| Formula | System | Method | Remark | QCC C_Q for Zn-67 [MHz] | Asymmetry parameter η of the electric field gradient tensor |
|---|---|---|---|---|---|
| amorphous InGaZnO4 (cooled at 270 K/ps) | Zn atom (neighbours O at 1.85, 1.88, 2.08 and 2.09 Å; nearest metal In at 3.10 Å; 2.75 Å from the defect) at interstitial H (charge +1; as a hydroxyl; nearest metals In at 2.4 Å, In at 2.6 Å, Zn at 2.8 Å, Zn at 2.8 Å and Ga at 2.8 Å) | LAK on r²SCAN geometries | such values missed their lab check; a learned potential made the glass | -30.6 | 0.78 |